First-principles data

Mg2PdAu6 (No. 12) by r2SCAN meta-GGA => reflectance (450 nm) 51 %, reflectance (550 nm) 65 %, reflectance (633 nm) 73 %, reflectance (650 nm) 74 %
LaRuAs2 (No. 139) by r2SCAN meta-GGA => reflectance (450 nm) 47 %, reflectance (550 nm) 53 %, reflectance (633 nm) 52 %, reflectance (650 nm) 54 %
Sr5Al5Bi (No. 187) by r2SCAN meta-GGA => reflectance (450 nm) 51 %, reflectance (550 nm) 46 %, reflectance (633 nm) 57 %, reflectance (650 nm) 58 %
CaAu6Zn6 (No. 71) by r2SCAN meta-GGA => reflectance (450 nm) 73 %, reflectance (550 nm) 73 %, reflectance (633 nm) 76 %, reflectance (650 nm) 77 %
Zr5AgIn4 (No. 123) by r2SCAN meta-GGA => reflectance (450 nm) 45 %, reflectance (550 nm) 47 %, reflectance (633 nm) 48 %, reflectance (650 nm) 48 %
PdAgAu2 (Fm-3m) by r2SCAN meta-GGA => reflectance (450 nm) 53 %, reflectance (550 nm) 55 %, reflectance (633 nm) 60 %, reflectance (650 nm) 61 %
Y2NiAl2 (No. 71) by r2SCAN meta-GGA => reflectance (450 nm) 45 %, reflectance (550 nm) 52 %, reflectance (633 nm) 51 %, reflectance (650 nm) 51 %
Ba2Mg4AgGe3 (No. 115) by r2SCAN meta-GGA => reflectance (450 nm) 49 %, reflectance (550 nm) 40 %, reflectance (633 nm) 43 %, reflectance (650 nm) 43 %
Pu3CSb (No. 221) by r2SCAN meta-GGA => reflectance (450 nm) 36 %, reflectance (550 nm) 44 %, reflectance (633 nm) 46 %, reflectance (650 nm) 46 %
Ba2MgAu3In4 (No. 115) by r2SCAN meta-GGA => reflectance (450 nm) 47 %, reflectance (550 nm) 58 %, reflectance (633 nm) 63 %, reflectance (650 nm) 62 %
Ti4AuSbN2 (No. 187) by r2SCAN meta-GGA => reflectance (450 nm) 54 %, reflectance (550 nm) 60 %, reflectance (633 nm) 58 %, reflectance (650 nm) 58 %
Sr2AgAu3 (No. 8) by r2SCAN meta-GGA => reflectance (450 nm) 54 %, reflectance (550 nm) 55 %, reflectance (633 nm) 46 %, reflectance (650 nm) 44 %
YbFe6Ge6 (No. 191) by r2SCAN meta-GGA => reflectance (450 nm) 46 %, reflectance (550 nm) 51 %, reflectance (633 nm) 52 %, reflectance (650 nm) 52 %
ordered Sr0.5Ca0.5GaSn (No. 194) by r2SCAN meta-GGA => reflectance (450 nm) 56 %, reflectance (550 nm) 57 %, reflectance (633 nm) 58 %, reflectance (650 nm) 58 %
Zr6RuIn (No. 148) by r2SCAN meta-GGA => reflectance (450 nm) 53 %, reflectance (550 nm) 57 %, reflectance (633 nm) 58 %, reflectance (650 nm) 58 %
Ni3RhTe8 (C2/m) by r2SCAN+rVV10 => reflectance (450 nm) 57 %, reflectance (550 nm) 63 %, reflectance (633 nm) 64 %, reflectance (650 nm) 64 %